DFT results

Nb4Sn3 (space group I4/mmm), Al substituting for Sn (14-fold site), 1 in 15 by r2SCAN -> a 3.595 Å, c-axis lattice parameter 21.08 Å, average distance from the dopant site to its 14 nearest neighbors 3.141 Å, atomic volume change ΔΩ/Ω0 -0.841 %